Computed values

When the etch step (*O)2ZrF2 + HF(g) + H2O(g) → (*O)ZrF3···*OH + H2O(g) (HF adding across the Zr-O back bond, with H2O as the proton's relay; once the site has reacted with 1 HF; Zr in place of the reacting Si atom; the site also has a dative bond to *OH) on α-cristobalite SiO2(101) surface with 4.9 single silanols/nm² (1.63 nm² slab model) is calculated with r2SCAN+rVV10, the position of the slab's highest filled level prior to reaction, with the vacuum level set to zero is -8.29 eV, the lowest unoccupied level of the slab relative to the vacuum level before reaction is -2.11 eV and the change in outward dipole moment per cell from the initial surface to the transition state is 0.13 e Å.
We ran HSE06//r2SCAN+rVV10 on initially clean Si(100)-p(2×2) with buckled dimers after adsorption of 1.7 H atoms per nm² (A = 1.18 nm² per surface cell) (remark: r2SCAN+rVV10 missed its lab check on level shifts) and found that its E_VBM − E_vac of the slab is -5.44 eV and its absolute conduction band edge energy of the slab (vacuum scale) is -4.51 eV.
When an inhibitor layer of 1-hexyne (bound by BuCCH + OH* → C6H9* + H2O) on amorphous HfO2 surface with an OH density of 6.7 nm⁻² (0.8 molecules per nm² in a 1.19 nm² surface cell) is calculated with r2SCAN+rVV10 (remark: one patch of a glass that a learned potential made), the highest occupied state of the slab referenced to the vacuum level is -5.82 eV and the lowest unoccupied state of the slab, referenced to vacuum is -1.52 eV.